We ran r2SCAN-D4//ωB97X-D3(BJ) on the gas-phase dissociation Te(NH2)(OtBu) → Te(OtBu) + NH2 (remark: not checked against measurements) and found that its dissociation energy at 0 K is 2.24 eV.
We ran r2SCAN on HSE06 geometries on the S–Pt complex (SSi–PtSi) in diamond cubic Si in Fd-3m, cubic (charge 0, spin 1, about C3v symmetry, nucleus: Si with 1 Pt at 2.32 Å and 3 Si at 2.34 to 2.36 Å, 2.32 Å from the atom with the most spin, mean of 3 alike) (remark: the ground state is unsure; sensitive to the k-mesh) and found that its Voronoi spin population of the atom is 0.196 electrons.